Simulation summary

When NbCuNi (No. 28) is calculated with SOGGA, the DOS near EF (about ±0.4 eV) is 1.303 states/eV per atom.
When CuPN2 (No. 122) is calculated with MS0, the strong-absorption edge at α = 10 × 10⁴ cm⁻¹ is 3.416 eV, the spectral reflectance at 589 nm is 19.57 %, the refractive index n (λ = 589 nm) is 2.587, the absorption index k at 589 nm is 0.000, the refractive index n (λ = 193 nm) is 2.148 and the absorption index k at 193 nm is 1.025.
We ran DFT (PBEsol) on Mn4Co8Sn3Si (No. 166) and found that its formation enthalpy is -0.18 eV atom⁻¹.
When CaNi3Si2 (No. 191) is calculated with RPA@r²SCAN, the formation enthalpy is -0.50 eV atom⁻¹.